{"formula": "SrPd4As6", "sg": "C2/c", "xc": "HSE", "calculated minimum direct energy gap [eV]": 0.14, "calculated E_g (with SOC) [eV]": 0.05, "calculated smallest same-k valence-to-conduction gap with SOC [eV]": 0.15}
{"formula": "C6H21Cl3N2", "sg": "P21", "xc": "r2SCAN+rVV10", "hole effective mass along [010] [m0]": 8.2, "hole mass parallel to the c-axis [m0]": 10}